* amorphous-phase HfOF2, reaction Hf(PMe3)* + 4 F* → Hf vacancy + HfF4(PMe3)(g) at a top Hf atom (originally bonded to 6 F), 1.39 nm² cell: rev-vdW-DF2//r2SCAN+rVV10 (remark: not checked against measurements; one site of one small amorphous model) etch product desorption energy 2.52 eV
* bixbyite In2O3 in Ia-3, cubic, Te(O) center, charge +1, spin 1/2, about C1 symmetry, nucleus: Te with 1 O at 2.25 Å and 4 In at 2.55 to 3.06 Å, part of the defect and with the most spin: PBEsol on HSE06 geometries (remark: this charge is never the stable one; the isotropic part lacks core polarization; in a test radical the isotropic part was over 25% off the all-electron value) Fermi contact hyperfine coupling of ¹²⁵Te -1347 MHz, anisotropic ¹²⁵Te hyperfine constant b (A∥ = a + 2b) -325 MHz
* oxygen interstitial defect in a-In-Zn-O, In/Zn = 5/1, at a site where it rests at charge 0 as a peroxide ion, with O bonded to In at 2.26 Å, In at 2.33 Å, and O bonded to Zn at 2.06 Å, In at 2.29 Å, In at 2.36 Å, Fermi level at the conduction band minimum, against ½O2: HSE06 (relaxed in HSE06) (remark: a learned potential made the glass; not checked against measurements, and a related check on crystals missed; one site in one model; a lower form of another sort isn't counted) formation energy at charge -1 0.25 eV
* one CO molecule on free-standing monolayer h-BN with a pyrene-shaped 16-atom pore (four fused rings) whose 10 edge atoms are each terminated by one H, the relaxed defect's two sides differ, and one is called the upper, at the transition state for passing through: r2SCAN+rVV10 height of its centre of mass above the sheet's mid-plane 0.31 Å, in-plane distance from the molecule's centre of mass to the defect centre 0.79 Å, acute angle between the line from the molecule's O to its C and the sheet's normal 33 degrees, atoms-in-molecules (AIM) net charge of the molecule 0.00 e, shortest O(molecule)–H(sheet) distance 2.55 Å, shortest C(molecule)–H(sheet) distance 2.78 Å
* TiN(111) with a full layer of F in place of the next N layer, with adsorbed MoO2Cl2, coverage 1.08 per nm², reacted: split into MoOFCl2 (with F from the surface, unbound) and O (on Ti), 1 Mo-O bond opened: r2SCAN+rVV10 (remark: not checked against measurements; an idealized termination; other products may be lower) reactive adsorption energy relative to the gas-phase molecule (negative = exothermic) -1.25 eV
* reaction of Co(tmeda)Cl2 with O in the gas phase to form Co(CH3N(CH2)CH2CH2N(CH3)CH3)Cl2 + OH, tmeda: tetramethylethylenediamine: PBE0-D3(BJ)//ωB97X-D3(BJ) (remark: the same calculation in ωB97M-V missed its lab check on transition metals' reaction enthalpies; spin-contaminated) molar reaction enthalpy ΔrH at T = 298 K -75.0 kJ/mol
* amorphous In-Ga oxide (In:Ga = 3:1), O atom (bonded to 3 In and 1 Ga; 2.59 Å from the defect) at interstitial H (charge +1; as a hydroxyl; nearest metals Ga at 2.4 Å, In at 2.6 Å, In at 2.7 Å, In at 2.8 Å and In at 3.1 Å): LAK on r2SCAN geometries (remark: such values missed their lab check; a learned potential made the glass) ¹⁷O NMR quadrupolar coupling parameter C_Q 2.11 MHz
* one Sc atom on free-standing monolayer InSe with one Se vacancy in the upper face, where it lands from above, in a periodic sheet of 63 atoms: HSE06+rVV10 on r2SCAN+rVV10 geometries E_HOMO vs. vacuum level on the side with the atom -5.10 eV, lowest unoccupied eigenvalue aligned to the electrostatic vacuum potential on the atom's side -3.91 eV
* CNb in Fm-3m, cubic, vacancy-assisted Pt migration, on Nb's site, paired with a vacancy of Nb: r2SCAN meta-GGA Bader charge on Pt at the saddle point -0.01 e, m_Pt at the TS 0 Bohr magnetons, relaxation volume at the saddle point 4.2 Å^3, minimum Pt-C distance at the transition state 2.04 Å
* extra O atom at an interstitial site near the amorphous HfO2/amorphous Al2O3 interface, 0.9 Å into the amorphous HfO2 from interface 1, bonded to 1 Hf + 1 O at charge +2, bonded to 2 Al + 1 Hf at charge -2: r2SCAN meta-GGA (remark: one site in one model; the glass itself may hold the carrier; includes a wider rearrangement of the stack; not converged with the cell's size; the same calculation in HSE06 missed its lab check) +2/+1 trap level above the valence band edge of amorphous HfO2 0.28 eV, +1/0 trap level above the valence band edge of amorphous HfO2 0.81 eV
* gaseous EtCOMe, name: 2-butanone: binary-encounter-Bethe (BEB) theory on G0W0 levels//ωB97X-D3(BJ) (remark: this method missed its lab check) maximum total electron ionization cross section σ_max 12.3 Å²
* P-doped Σ5 (310)[001] symmetric tilt grain boundary in bcc W, interstitial, 3.15 solute atoms per nm²: r2SCAN + Landauer transport (remark: this method missed its lab check on pure metals' clean boundaries; the solute changed the boundary's structure; may not be converged) solute-induced increase in specific grain boundary resistance 0.040 fΩ m², ASR (area-specific resistance) 1.17 fΩ m², mean electron reflection probability 50.5 %, Landauer conductance per unit cross-sectional area 0.4310 ×10¹⁵ S/m²
* a single Ge adatom on bare InP(110): rev-vdW-DF2 (remark: the same calculation in r2SCAN+rVV10 missed its lab check on barriers; a lower route may have been missed) surface migration energy by the hopping mechanism, easiest direction 0.374 eV, hopping diffusion barrier along the second easiest direction 0.677 eV
* elementary step SiHCl3* → SiHCl2* + Cl* on the Co/Si-terminated CoSi(100) surface precovered by 1.3 iPr-amd nm⁻², 1.56 nm² cell, iPr-amd: N,N'-diisopropylacetamidinate: RPBE//rev-vdW-DF2 (remark: any barrier to entering the layer is left out; the saddle is mainly another motion than the bond's breaking) transition-state level on the energy profile, with the gas-phase reactant as zero 1.30 eV
* GaMe3 adsorbed on β-Si3N4(0001) with 6.0 Si-H and 6.0 NH per nm², coverage 0.67 per nm², intact: HSE06-D3//r2SCAN+rVV10 (remark: not checked against measurements) electronic adsorption energy ΔE_ads, exothermic negative -0.81 eV
* Hf0.5Zr0.5O2:(Al,Ta) in the polar Pca2₁ phase, on 6.25% and 6.25% of cation sites respectively, (001) film at -2% biaxial strain, one quasi-random Hf14Zr14Al2Ta2O64 cell, uniform polarization reversal with oxygen crossing the cation planes, through Pbcm: r2SCAN+rVV10 (remark: this method missed its lab check; real films switch at far lower fields) theoretical intrinsic coercivity from the steepest slope of the polarization-reversal path, forward 14.0 MV/cm, intrinsic coercive field from the maximum slope of the switching path, backward 14.4 MV/cm
* Se2W, PKA on the Se sublattice, 2H polytype, bonded to 3 W, 150-atom cell at 0 K, at r2SCAN+rVV10's lattice, kicked along [0.8 -1 0.2 -0.14], 60° from pointing at a bonded neighbour, on a line that passes 1.5 Å from the Se atom 3.0 Å ahead, one trajectory after a recoil of 15.7 eV: r2SCAN molecular dynamics (remark: may be off, as a trajectory didn't conserve energy well) potential energy increase ΔU with respect to the ideal lattice after 6.66 fs 0.89 eV, potential energy increase ΔU with respect to the ideal lattice after 8.53 fs 1.38 eV, potential energy increase ΔU with respect to the ideal lattice after 12.38 fs 2.57 eV, potential energy increase ΔU with respect to the ideal lattice after 18.51 fs 4.59 eV, potential energy increase ΔU with respect to the ideal lattice after 27.65 fs 6.95 eV, potential energy increase ΔU with respect to the ideal lattice after 40.94 fs 8.12 eV
* surface reaction N2H4(ads) → 2 NH2(ads) on Rh(211) with 1.7 preadsorbed Cp ligands per nm², 1.78 nm² cell: optB88-vdW//rev-vdW-DF2 (remark: the same calculation in rev-vdW-DF2 missed its lab check on clean surfaces' barriers; the search may have missed a lower arrangement of the layer; any barrier to entering the layer is left out) transition-state level on the energy profile, with the gas-phase reactant as zero -1.15 eV
* one In atom on free-standing graphene with a single C vacancy, at 2% biaxial tension, where it lands: r2SCAN+rVV10 (remark: this method missed its lab check) normal distance to the central plane of the 2D layer 1.93 Å
* Al7BN8 in Cm, monoclinic, Ni(Al) center, an ordered alloy, on the 4b site with 4 N neighbours at a mean 1.90 Å: DD-RSH-CAM (remark: this method missed its lab check on levels) full width at half maximum of the emission band at 300 K for electron capture at charge 0 0.72 eV
* TiN(001)/a-SiO2/TiN(001) stack with 1.7 extra O atoms per nm², Si atom (bonded to 2 O at 1.66 to 1.75 Å, 1 N at 1.90 Å and 1 Ti at 2.57 Å; 3.4 Å from the defect's centre; 2.0 Å into the amorphous SiO2 from the electrode's outer plane) at F on O's site (2.0 Å into the amorphous SiO2 from the electrode's outer plane) in a stack: PBEsol ΔSCF on r2SCAN geometries (remark: atoms' shifts narrowly missed their lab check; one small model of the interface; the frozen core made Si's shifts 12% too large in test molecules) Si 2p core-level shift (CLS) referenced to the same atom in the defect-free cell -1.48 eV, initial-state part of the defect-induced Si 2p BE shift (same atom, with vs. without the defect) -0.80 eV, core-hole screening contribution to the Si 2p shift with respect to the same atom in the absence of the defect -0.68 eV
* anatase TiO2/GeO2 (001) superlattice, 2 and 1 cation planes in turn, stress-free, space group C2/c, the ideal anatase cell's axes a ≤ b, single domain at 0 K and fixed strain: DFT-LDA (remark: the same calculation in r2SCAN+rVV10 missed its lab check) average static permittivity ⟨εs⟩ 20.4, cross-plane static dielectric constant κ 15.0, total (electronic + ionic) dielectric constant along a 23.1, static dielectric constant along b 23.1, static permittivity parallel to the c axis 15.1
* TiO2(110) (rutile, initially clean) + 5.2 HBr(ads) per nm², 1.15 nm² cell: rev-vdW-DF2//r2SCAN+rVV10 (remark: a rebuilt layer, which a real surface needn't reach; sensitive to the slab's thickness) change in vacuum level on surface modification, aligned to the potential in the slab interior 0.45 eV
* rutile GeO2, Ni(Ge) center, charge -2, spin 1, about D2h symmetry, nucleus: Ni with 6 O at 1.99 to 2.01 Å, part of the defect and with the most spin: HSE06 hybrid DFT (remark: not checked against measurements) eQV_zz/h for ⁶¹Ni -1.35 MHz, EFG asymmetry parameter η 0.57
* monoclinic ZrO2 in P21/c, Y on Zr's site, charge +1, spin 1, about C1 symmetry, nucleus: O with 3 Zr at 2.09 to 2.40 Å and 1 O at 2.26 Å, 2.68 Å from the atom with the most spin: HSE06 hybrid DFT (remark: a lower, rearranged state exists) isotropic hyperfine interaction with the oxygen-17 nucleus -33.6 MHz, A_dip(¹⁷O) (A∥ = A_iso + 2A_dip) -36.5 MHz, electric quadrupole interaction constant eQV_zz/h of O-17 -7.76 MHz, EFG asymmetry parameter η 0.24, spin density integrated over the atom's Voronoi cell 0.542 electrons, s-projected spin magnetization within the atom's PAW sphere 0.012 electrons
* hydroxylated wurtzite ZnO(0001) surface with 5.6 OH per nm² in bridge sites, N atom (bonded to 2 C and Hf, and to Zn of the surface) of intact adsorbed HfCp(NMe2)3, coverage 0.92 per nm²: PBEsol ΔSCF on r2SCAN+rVV10 geometries (remark: its lab check passed, but had no case like this; the slab has an unscreened polarization field; partly dissociated, with a bond stretched by over 18%; the slab's own field lowers the top's lines by roughly 0.2 eV against the substrate's; a bond of the surface opens) binding energy Eb of the nitrogen 1s level with respect to the vacuum level of the surface without adsorbates (calibrated to one measured line) 401.24 eV
* Σ3 (55-1)/(117)[1-10] asymmetric tilt grain boundary in fcc Cu, pulled along its normal at 0 K with the lateral lattice held, 53-site bicrystal 2.5 Å across at its narrowest with boundaries 13 Å apart, 450 eV cutoff, strain counted from the clean bicrystal's length: r2SCAN meta-GGA (remark: a rearranged structure's, as its atoms slid first) d(Cu–Cu) of the most-stretched pair at the stress maximum 4.75 Å, radius of the largest void at peak stress, measured to the nearest nucleus 2.4 Å, largest in-plane relative displacement of adjacent atoms at the maximum stress 1.4 Å
* HfO2:(Ca,Ta) in the polar Pca2₁ phase, on 6.25% and 12.5% of cation sites respectively, stress-free, one quasi-random Hf26Ta4Ca2O64 cell, single domain, axis 1 the long one and 3 along the polarization as counted from fluorite: HSE06 hybrid DFT (remark: not checked against measurements) stiffness matrix element C44 90 GPa, stiffness matrix element C55 76 GPa, stiffness matrix element C66 120 GPa
* P21/c ZrO2 with N substituting on 3.12% of anion sites, charge-balanced by O vacancies at 1.56% site concentration, clamped to the polar phase's (001) plane at +2% biaxial strain, in its own lowest orientation, Zr32O61N2 cell: DFT-LDA (remark: not checked against measurements) film energy relative to the polar orthorhombic phase (Pca2_1) film -77.5 meV per formula unit
* SiHCl3(ads) → SiHCl2(ads) + Cl(ads) on MoSi2(112) (tetragonal, Si termination, Br precoverage 6.5 nm⁻²), 1.24 nm² cell: optB88-vdW//rev-vdW-DF2 (remark: the same calculation in rev-vdW-DF2 missed its lab check on clean surfaces' barriers; the layer has a lower arrangement that the search missed; the barrier may be too high, as the path starts above the reactants' lowest state; the surface itself rearranges; counts from the reactant's rearranged layer; the top may be too high, as its layer is in a higher form than the reactant's; it binds differently on the clean surface) change in transition-state energy from the clean surface, with both energies relative to the gas 1.72 eV
* AlPt in P213, cubic, substrate-free layer, 4.88 nm thick, parallel to the (100) plane, 40 atomic layers, both faces Al/Pt-terminated and cut 0.92 Å above the next Al/Pt layer: r2SCAN meta-GGA optimized spacing between layers 1 and 2, counted from the top surface 0.731 Å, optimized spacing between layers 2 and 3, counted from the top surface 1.616 Å, optimized spacing between layers 3 and 4, counted from the top surface 0.858 Å
* reaction Cu(P(CH3)3)(acac)* → Cu(CH3C(O)CHC(CH2)O)(P(CH3)3)* + H* on Al-terminated θ-CuAl2(001) precovered with 16.4 H per nm², 1.83 nm² cell, acac: acetylacetonate: rev-vdW-DF2 (remark: the surface itself rearranges; the layer rearranges into a higher form than its reference, and a lower one may exist; may include a further rebuilding of the surface; a lower path, on which other bonds change too, may exist) C–H distance in the transition state, breaking bond 1.68 Å, ν‡ (magnitude of the imaginary frequency, fixed slab) 765 cm⁻¹, net charge on the adsorbate at the saddle point (Bader partitioning) -2.74 e, ZPE difference between transition state and initial state -0.20 eV